CaIn2F8 in C2/m, In on Ca's site | r2SCAN with HSE06 band edges | number of unpaired electrons (q = +1): 0.00 | number of unpaired electrons (q = 0): 1 | number of unpaired electrons (q = -1): 0.00
baddeleyite (ZrO2), fluorine–fluorine complex (F_O–F_i) | DFT-r2SCAN (remark: F_O–F_i can rearrange into a lower defect) | ε(+/0) − E_v: 0.05 eV | ε(0/-) − E_v: 4.29 eV
Ru2LaAs2 in I4/mmm, isolated Ba solute atom | DFT-r2SCAN (remark: it replaces La; with a chemical potential of -3.0 eV for the replaced atom) | enthalpy of solution from the pure element: -2.18 eV
(101)-oriented Ba4P2O surface in I4/mmm, BaO-terminated, with Ba beneath, from the bulk band edges | DFT-HSE06 | EA: 1.08 eV
(100)-oriented fcc Ni surface, Ni-terminated, with Ni beneath | DFT-r2SCAN | outward relaxation of surface Ni atoms relative to the slab center: -0.06 Å
(010)-oriented Al10Ba3GeO20 surface in C2/m, terminated by 2 O, with 2 Al beneath, from the bulk band edges | DFT-HSE06 | EA: 1.87 eV
PtNa2Se2 in Cmc21, substitutional iron on the platinum site | r2SCAN with HSE06 band edges | number of unpaired electrons (q = +1): 3 | number of unpaired electrons (q = 0): 4
(101)-oriented BiIn2As surface in I-42d, In-terminated, with As beneath and, on the other side, Bi-terminated, with In beneath | r2SCAN+rVV10 | average surface energy: 0.74 J/m² | average of the principal surface stresses (mean of both faces, tension positive): 1.1 N/m
(001)-oriented SnMg2O4 surface in P4122, terminated by a half-occupied layer of Mg, with MgSnO4 beneath | DFT-r2SCAN | occupied surface-state energy relative to the VBM: 0.59 eV | average surface stress (f_xx + f_yy)/2 (positive in tension): 0.6 N/m
α-Ge3N4, substitutional neodymium on the germanium site, Wyckoff 6c, x = 0.08, y = 0.51, z = 0 | r2SCAN with HSE06 band edges (remark: 4f levels left out) | ε(0/-) − E_v: 1.04 eV | E_c − ε(0/-): 2.75 eV
ordered InAs0.875P0.125 in F-43m, antisite arsenic on the indium sublattice, at (0.13, 0.13, 0.13) on a 16e lattice site | r2SCAN+rVV10 with HSE06 band edges (remark: further charges may be stable) | ε(+/0) − E_v: 0.53 eV | E_c − ε(+/0): 0.00 eV
(111)-oriented ZrCuF6 surface in P-1, F-terminated, with 2 F beneath | DFT-r2SCAN | Cu magnetic moment (topmost sites, within atomic spheres): 0.80 μ_B
InSiO3 in P-31m | DFT-r2SCAN | average volume per atom: 13.3 Å³ per atom
TiPd3Al in Cmcm, (010) surface, ending in 2 Pd over TiAl | DFT-r2SCAN | surface energy γ: 1.72 J/m²
(010)-oriented Ba4MgC4N8F2 surface in P21/c, terminated by a half-occupied layer of N, with 2 Ba beneath, from the bulk band edges | DFT-r2SCAN | valence band maximum below the vacuum level: 4.80 eV
Ti0.875Zr0.125O2 in Pbca, random alloy | DFT-r2SCAN | average volume per atom: 11.1 Å³ per atom
NdNi4Si in Cmmm, (110) surface, ending in NdNi over Ni | DFT-r2SCAN | electron work function: 3.23 eV
BiGa2S4 in P4/nnc, Se on S's site, in the growth that favours it most | r2SCAN with HSE06 band edges (remark: further charges may be stable) | defect formation energy ΔH_D,q (q = 0, E_F = E_V): 0.03 eV
δ-TaN, isolated Sn solute atom | DFT-r2SCAN (remark: it replaces Ta) | E_sol at the solubility limit: 3.29 eV | volume difference relative to the pure host: 8.9 Å³ per solute atom
LiAlN4H8 in P21/c, missing lithium atom | r2SCAN+rVV10 with HSE06 band edges (remark: further charges may be stable) | 0–0 transition energy for electron capture starting from charge state 0: 2.81 eV | Franck–Condon shift for electron capture at charge 0: 1.11 eV | average phonon energy for electron capture in charge state 0: 90 meV | lower limit of the Huang-Rhys parameter for electron capture at q = 0: 12.4 | classical electron capture barrier ΔE_b (initial charge 0): 0.65 eV | PL peak position for radiative electron capture by the 0 charge state: 1.70 eV
(100)-oriented PrAsSe surface in P4/nmm, PrAsSe-terminated, with PrAsSe beneath | DFT-r2SCAN | surface energy γ: 0.97 J/m²
(0001)-oriented ZrP2O6F2 surface in P-3m1, F-terminated, with P beneath | r2SCAN+rVV10 | cleavage energy per unit area: 18.3 meV/Å² | average surface stress (f_xx + f_yy)/2 (positive in tension): 0.2 N/m
(101)-oriented T′-CuNd2O4 surface, CuO-terminated, with O beneath | DFT-r2SCAN | electron work function: 5.54 eV
MgGeAs2 in I-42d, substitutional antimony on the germanium site | r2SCAN with HSE06 band edges | ε(+/0) − E_v: 1.23 eV | E_c − ε(+/0): 0.28 eV
AlMg2AgTe4 in I-42m, missing aluminum atom, at the allowed chemical potentials that minimize its formation energy | r2SCAN+rVV10 with HSE06 band edges | energy of defect formation with the Fermi level at the gap centre: 1.95 eV
(100)-oriented Y3Se4 surface in C2/m, terminated by a half-occupied layer of Y, with 2 Se beneath | r2SCAN+rVV10 | average surface stress (f_xx + f_yy)/2 (positive in tension): -0.2 N/m
Zn2WO4 in C2/c, W on Zn's site | DFT-HSE06 | ε(3+/2+) − E_v: 0.07 eV | E_c − ε(3+/2+): 1.80 eV | ε(2+/+) − E_v: 0.45 eV | E_c − ε(2+/+): 1.42 eV | ε(+/0) − E_v: 0.61 eV | E_c − ε(+/0): 1.26 eV
DyRbO2 in R-3m, antisite dysprosium on the rubidium sublattice, at the allowed chemical potentials that minimize its formation energy | r2SCAN with HSE06 band edges (remark: further charges may be stable) | defect formation energy ΔH_D,q (q = +2, E_F = E_V): -4.21 eV | defect formation energy ΔH_D,q (q = +1, E_F = E_V): 0.12 eV | defect formation energy ΔH_D,q (q = 0, E_F = E_V): 5.18 eV | defect formation energy ΔH_D,q (q = -1, E_F = E_V): 10.09 eV
(10-1)-oriented Mn2O4B surface in P21/c, Mn2O3B-terminated, with O beneath, from the bulk band edges | DFT-HSE06 | valence band maximum below the vacuum level: 5.63 eV
YAlSe3 in Cmc21 | r2SCAN+rVV10 | energy above the convex hull: 24 meV/atom | cohesive energy (E_coh): 4.81 eV/atom | theoretical density: 4.27 g/cm3
SnPtCa2O6 in P21/c, antisite tin on the platinum sublattice | r2SCAN with HSE06 band edges (remark: Its formation energy is below zero at every Fermi level, so either the crystal takes up this defect in bulk, or a competing phase that would limit it isn't listed) | ε(+/0) − E_v: 0.11 eV | E_c − ε(+/0): 2.65 eV
NbCu2KSe4 in Ama2, substitutional nitrogen on the selenium site, Wyckoff position 4b at (0.25, 0.5, 0.5), most favourable chemical potential limit for the defect | r2SCAN+rVV10 with HSE06 band edges | defect formation energy ΔH_D,q (q = +1, E_F = E_V): 2.17 eV | defect formation energy ΔH_D,q (q = 0, E_F = E_V): 2.40 eV | defect formation energy ΔH_D,q (q = -1, E_F = E_V): 3.12 eV